{"formula": "HfAl", "sg": "#63", "case": "Cl at a vacancy of Al near Al on Hf's site", "xc": "r2SCAN", "remark": "not checked against measurements", "formation energy relative to that of off-center Cl on Hf's site [eV]": -0.54}